Within SevenNet-0 (machine-learned potential), a sheet of B2NAs is found to have a lowest zone-centre optic mode frequency (negative when imaginary) of -399.6 cm⁻¹.